Computed values

Crystal & System & Theory & Remark & E$_{seg}$ at the most favorable segregation site, relative to a substitutional site in bulk Ir (negative if bound) [eV] \\
\hline
Ti at the Σ11 (113)[1-10] symmetric tilt grain boundary in fcc Ir & one solute atom per 0.86 nm² & r²SCAN & this method missed its lab check & 0.00 \\